{"formula": "MgZnSn4O10", "sg": "Amm2", "case": "-1% biaxial strain in the (001) plane", "xc": "PBEsol", "volume [Å^3/atom]": 13.0}